{"compound": "Hg7S2Se3Te2", "space_group": "R3m", "method": "Stillinger-Weber (force field)", "elastic stiffness constant C44 [GPa]": 16.47, "Poisson's ratio (Hill)": 0.349, "speed of sound (longitudinal, polycrystalline) [km/s]": 3.009, "shear sound speed (polycrystalline) [km/s]": 1.449, "θD from elastic constants [K]": 158.5}
{"compound": "ordered HgSe0.2Te0.8", "space_group": "R3m", "method": "Stillinger-Weber (force field)", "V/N [Å³/atom]": 32.5}
{"compound": "ZrMn2Ti3Nb3Au3", "space_group": "Cmm2", "method": "r2SCAN meta-GGA", "theoretical density [g/cm³]": 9.746, "average distance from each atom to its closest neighbor [angstrom]": 2.745, "lattice constant a [angstrom]": 4.661, "b-axis lattice constant [angstrom]": 14.09, "c [angstrom]": 6.302, "average distance d_avg from Mn to the 14 nearest atoms [angstrom]": 3.003}
{"compound": "C15 ZrCr2", "space_group": "Fd-3m", "method": "HSE06 hybrid DFT", "formation energy [eV per atom]": 0.75}
{"compound": "cinnabar cadmium telluride", "space_group": "P3_121", "system": "(10-10) biaxial strain, ε = +1.2%", "method": "DFT (PBEsol)", "lowest zone-centre optic mode frequency (negative when imaginary) [cm⁻¹]": 11.60}
{"compound": "ordered Si0.125Ge0.875", "space_group": "I-42m", "method": "PET-OMAD-S (machine-learned potential)", "formation energy [eV per atom]": 0.00}
{"compound": "LaAlCO", "space_group": "R-3m", "method": "DFT (PBEsol)", "V/N [Å³/atom]": 15.1}
{"compound": "Rb2Li2CaZnSe4", "space_group": "C222", "method": "r2SCAN+D3(BJ)-ATM", "lowest zone-centre optic mode frequency (negative when imaginary) [cm⁻¹]": 49.82, "mean electronic dielectric constant ε∞": 4.072, "zero-frequency electronic refractive index (directional average)": 2.018}
{"compound": "TaMo4", "space_group": "I4/m", "system": "+3.6% biaxial (001) strain at constant perpendicular cell length", "method": "r2SCAN meta-GGA", "lowest zone-centre optic mode frequency (negative when imaginary) [cm⁻¹]": 136.4}
{"compound": "ordered InP0.5As0.5", "space_group": "R3m", "system": "(0001) biaxial strain, ε = +1%", "method": "PET-OMat-S (machine-learned potential)", "V/N [Å³/atom]": 28.4}
{"compound": "Zr5TiO6", "space_group": "P-6", "method": "PBEsol+DMFT", "largest lasting magnetic moment of any d shell in the paramagnetic regime [Bohr magnetons]": 0.000, "largest instantaneous d-shell moment m_inst [Bohr magnetons]": 1.433, "mass enhancement m*/m": 1.093}
{"compound": "La3Y2LuSb3Bi3", "space_group": "Cm", "method": "r2SCAN+rVV10", "V/N [Å³/atom]": 32.6}
{"compound": "ordered Ba0.8Sr0.2Te", "space_group": "R-3m", "method": "optB88-vdW", "mh* (harmonic average over directions) [m_e]": 0.392}
{"compound": "SiPtO4", "space_group": "I4_1md", "method": "DFT (PBEsol)", "remark": "doubtful", "mean electronic dielectric constant ε∞": 6.546, "zero-frequency electronic refractive index (directional average)": 2.558}
{"compound": "MgCd2Se3", "space_group": "Cmc2_1", "system": "(001) biaxial strain, ε = -2%", "method": "PET-OMAD-S (machine-learned potential)", "V/N [Å³/atom]": 26.9}
{"compound": "CdZn8", "space_group": "I4/mmm", "method": "r2SCAN meta-GGA", "lowest zone-centre optic mode frequency (negative when imaginary) [cm⁻¹]": 55.60}
{"compound": "AgZnAsO4", "space_group": "I-4", "method": "MACE-MPA-0 (machine-learned potential)", "bulk modulus K [GPa]": 51}
{"compound": "MgCd4Te5", "space_group": "I-4m2", "system": "-2% biaxial strain in the (001) plane", "method": "AM05", "computed minimum direct band gap [eV]": 1.025}
{"compound": "V5Mo3", "space_group": "P4/mmm", "system": "cell parameters taken from Ta5Mo3", "method": "HSE06 hybrid DFT", "electronic DOS in a window of about ±0.2 eV centered on the Fermi energy [states/eV per atom]": 1.168}
{"compound": "Ni3InSn2", "space_group": "R32", "method": "SevenNet-l3i5 (machine-learned potential)", "bulk modulus K [GPa]": 111}
{"compound": "Ca5B3O9F", "space_group": "Cm", "system": "under uniaxial strain of -0.75% in the [010] direction", "method": "r2SCAN meta-GGA", "remark": "without LO-TO splitting", "ω_max(Γ) [cm⁻¹]": 1346}
{"compound": "ordered PbSnSeS0.5Te0.5", "space_group": "Cm", "system": "(001) biaxial strain, ε = +1%", "method": "DD-r2SCANH", "computed bandgap energy [eV]": 0.57}
{"compound": "ordered Cd0.8Zn0.2S0.8Se0.2", "space_group": "R3m", "method": "HISS+SOC", "computed bandgap energy [eV]": 2.45}
{"compound": "Zr2Fe2Al", "space_group": "Immm", "system": "+3% uniaxial strain along [100]", "method": "DFT (PBEsol)", "V/N [Å³/atom]": 15.9}